First-principles data

Formula  Space group  System  Method  Remark  Result
MgZn7SSe7  Cm  neutral Zn vacancy (site 4 of 5), 32-atom cell  DFT (PBEsol)  doubtful  total spin magnetic moment of the cell 0.339 Bohr magnetons; maximum atom-resolved spin moment 0.059 Bohr magnetons
TiVMo2N4  P-6m2  (11-20) surface, 5.6 Å film  WC  -  vacuum work function 3.53 eV
C4 Cu4 Lu1 Y3  I-42m, #121  -  vdW-DF  -  calculated E_g 0.00 eV
Ti3PtC2  P63/mmc  Si substituting for C, 1 in 16  PET-OMat-S (machine-learned potential)  -  substitution energy E_sub 3.59 eV